Computed values

Crystal & Space group & Case & Functional & Width W of the frontier d bands [eV] & Strongest hopping in the frontier d bands [eV] & Spread of the frontier d orbitals' levels [eV] \\
\hline
Cs2CoF6 (cesium hexafluorocobaltate(IV)) & #225 & bands: r2scan & r²SCAN & 3.07 & 0.019 & 2.90 \\
VO2 (vanadium dioxide) & #29 & - & GGA-PBEsol & 2.19 & 0.329 & 0.47 \\
Cs7Fe2F11 & I4/mmm & - & GGA-PBEsol & 1.80 & 0.265 & 0.80 \\
ZnCu2O3 & #119 & - & GGA-PBEsol & 1.59 & 0.162 & 0.00 \\